* hexagonal palladium monotelluride, +2.4% [1-100] uniaxial strain, lateral dimensions fixed: DFT-PBEsol softest optical mode frequency at q = 0 (negative if unstable) 61.39 cm^-1
* tetragonal CsK2OCl [P4/mbm, #127]: DSH calculated band-gap energy 3.97 eV